Computed values

SrY₄Au₅ (P4/mmm, #123); r2SCAN meta-GGA; CIE L*: 71; a*: 8; colour coordinate b*: 15; CIELAB chroma C*: 18
Fe₅CoRh₂ (I4/mmm, #139); r2SCAN meta-GGA; absorptive part of the interband relative permittivity at 0.5 eV: 46; absorptive part of the interband relative permittivity at 0.75 eV: 44; absorptive part of the interband relative permittivity at 1 eV: 47; absorptive part of the interband relative permittivity at 1.25 eV: 32; absorptive part of the interband relative permittivity at 1.5 eV: 25; absorptive part of the interband relative permittivity at 2 eV: 23
La2Pt4AgSn3 (P-4m2); r2SCAN meta-GGA; NN Pt–Sn separation: 2.57 Å; NN Pt–Ag separation: 2.70 Å; NN La–Pt separation: 3.43 Å
TaNb₁₂In₃ (Pmmm, #47); r2SCAN meta-GGA; calculated density: 9.15 g/cm^3
Mg2RhGe2 (P4/mbm); r2SCAN meta-GGA; ω_p: 3.68 eV; Fermi-surface rms average of v_F: 6.85 ×10⁵ m/s; λ × ρ_0: 25.8 ×10⁻¹⁶ Ω m²; minimum plasma frequency: 3.00 eV; largest principal plasma frequency: 4.75 eV; ρ_0λ along the best axis: 16.1 ×10⁻¹⁶ Ω m²
CaEuAu₂In₄ (Amm2, #38); r2SCAN meta-GGA; D(E_F) with spin-orbit interaction: 0.47 per eV per atom
Sc₄AuSnO (Cmcm, #63); r2SCAN meta-GGA; ε′(633 nm): 1.9; imaginary permittivity ε″ at 633 nm: 18
Y₃RuAu₂ (P4/mmm, #123); r2SCAN meta-GGA; D(E_F) with spin-orbit interaction: 0.57 per eV per atom
Tl₂MgSnSe₄ (I4̄2m, #121); r²SCAN+rVV10 shifted to the HSE06 gap; theoretical energy difference ΔE (absorption onset minus band gap): 1.15 eV; lowest photon energy with direct absorption coefficient α_dir ≥ 10 μm⁻¹: 2.62 eV; 589 nm absorption coefficient due to k-conserving transitions: 0.63 per μm; ideal solar cell efficiency η (thickness L = 0.5 μm, direct absorption): 9.1 %
IrInGa (P6̄2m, #189); r2SCAN meta-GGA; formation energy: -0.33 eV/atom
K₂CrOF₅ (Cmcm, #63); r²SCAN+U; K 3p orbital occupancy per atom: 6.0; occupied K 3p band center relative to the valence band maximum: -10.41 eV; Cr 3d orbital occupancy per atom: 3.7; occupied Cr 3d band center relative to the valence band maximum: -3.73 eV; O 2p orbital occupancy per atom: 4.4; occupied O 2p band center relative to the valence band maximum: -2.85 eV
SrAu2In4 (Cmmm); r2SCAN meta-GGA; Sr 4d PDOS at E_F (states/eV/Sr atom): 0.28; Au 5d PDOS at E_F (states/eV/Au atom): 0.063; In 5s PDOS at E_F (states/eV/In atom): 0.077; In 5p PDOS at E_F (states/eV/In atom): 0.29